orthorhombic V3Mn2O8 [Pca21], double counting: following, bands: pbesol, kelvin: 600, wavelength: 633
functional: PBEsol+DMFT at 600 K with no U on the anions
remark: as a metal, which may be false
calculated paramagnetic bandgap E_g in the dynamical mean-field theory optics calculation: 0.0 eV
R(633 nm) from DMFT: 16 %
DMFT absorption coefficient at 633 nm: 11.3 per μm
optical spectral weight ratio SW_DMFT/SW_band (0.5 eV cutoff): 19 %
DMFT-calculated solar-weighted absorptance of the optically smooth metal: 80 %
DMFT-calculated visible light transmission (VLT) through a 10 nm metal layer: 76 %

IrSb2 [P21/c]
functional: Boltzmann equation in r2SCAN
off-diagonal share of the lattice thermal conductivity at 300 K from r2SCAN Boltzmann transport: 0.38 %
maximum-to-minimum directional phonon thermal conductivity ratio at 300 K from the r²SCAN functional: 1.3
lowest directional κ_L at 300 K (r2SCAN): 15.38 W/(m K)
mean relative phonon linewidth at 300 K (r2SCAN): 0.2 %
Tr(κ_L)/3 at 300 K from DFT (r2SCAN) and the Boltzmann transport equation: 18.29 W/(m K)

CuGa5Te8 [P-42m]
functional: AMSET without the carriers' screening of phonons (r2SCAN's bands fitted to HSE06's, with spin-orbit coupling)
μ_p at 600 K from AMSET: 46 cm² V⁻¹ s⁻¹
p-type PF_max (AMSET, 600 K): 27.6 μW/(cm K²)
S (AMSET, p = 10¹⁹ cm⁻³, T = 600 K): 337 μV/K
p-type zT_max at 600 K for an assumed κ_lat: 0.50
hole drift mobility along the second-best axis at T = 600 K from AMSET: 54 cm² V⁻¹ s⁻¹
hole POP scattering rate at 600 K (undoped crystal): 62.1 per ps

rhombohedral Ba3SeO6 [R-3]
functional: r²SCAN
net magnetic moment μ: 0.00 μ_B/atom

cubic BeZn3Te4 [P-43m]
functional: r²SCAN
atomic volume: 27.0 Å³/atom

monoclinic ZnBi4O9 [P2/c]
functional: HSE06
calculated lowest direct bandgap: 2.38 eV

orthorhombic HgGeTe [Imm2]
functional: r2SCAN+rVV10
enthalpy of formation: -0.02 eV atom⁻¹

ScV3O9 [P21/m]
functional: r²SCAN
largest eigenvalue of κ_lat (r2SCAN, phonon BTE, T = 300 K): 4.43 W/(m K)